Simulation summary

1. RbCuCl<sub>3</sub> [I4/mmm]: LC-ωPBE (remark: doubtful: a missing or small moment may come from starting with too little spin, or none) theoretical widest gap near the Fermi level 4.625 eV, theoretical gap between filled and empty levels 4.625 eV
2. K<sub>2</sub>SiAs<sub>2</sub> [Ibam]: DD-RSH-CAM theoretical widest gap near the Fermi level 2.115 eV, theoretical gap between filled and empty levels 2.115 eV
3. Ti3Pt2NiSi3 [P3m1], neutral Pt vacancy (site 2 of 2), 36-atom cell: DFT-PBEsol theoretical widest gap near the Fermi level 0.554 eV, theoretical gap between filled and empty levels 0.554 eV
4. RbLiTe [P4/nmm], Cs substituting for Rb (Cs<sub>Rb</sub>), sublattice concentration 1/16: DFT-HSE06 theoretical widest gap near the Fermi level 3.087 eV, theoretical gap between filled and empty levels 3.087 eV
5. Ba3InS4Cl [I4/mcm], neutral Ba vacancy (10-fold site), 36-atom cell: optB88-vdW theoretical widest gap near the Fermi level 2.885 eV, theoretical gap between filled and empty levels 0.000 eV
6. ZnBF<sub>5</sub> [C2/c], Hg substituting for Zn (Hg<sub>Zn</sub>), sublattice concentration 1/4: DFT-HSE06 theoretical widest gap near the Fermi level 6.251 eV, theoretical gap between filled and empty levels 6.251 eV
7. HfZr<sub>2</sub>Ni<sub>4</sub>Bi<sub>4</sub> [Fmm2]: DFT-HSE06 theoretical widest gap near the Fermi level 0.551 eV, theoretical gap between filled and empty levels 0.551 eV
8. Ag2HgO4 [I41/a], neutral O interstitial, 28-atom cell: optB88-vdW theoretical widest gap near the Fermi level 0.733 eV, theoretical gap between filled and empty levels 0.733 eV
9. Mg2GeSe4 [I-42m], neutral Se-on-Ge antisite, 35-atom cell: evGW0@r2SCAN theoretical widest gap near the Fermi level 2.222 eV, theoretical gap between filled and empty levels 2.222 eV [observed: undoped Mg2GeSe4 (orthorhombic, Pnma): band gap = 2.02 eV (single crystal)]
10. Ag<sub>2</sub>HgSnS<sub>2</sub>Se<sub>2</sub> [C2], Te substituting for Se (Te<sub>Se</sub>), sublattice concentration 1/8: DFT-HSE06 theoretical widest gap near the Fermi level 0.607 eV, theoretical gap between filled and empty levels 0.607 eV
11. KTcCl3 [Cc], S substituting for Cl (site 1 of 6), 1 in 24: DD-RSH-CAM (remark: doubtful) theoretical widest gap near the Fermi level 3.450 eV
12. Na3Ba3SbBi2 [P31m]: B1WC theoretical widest gap near the Fermi level 1.319 eV, theoretical gap between filled and empty levels 1.319 eV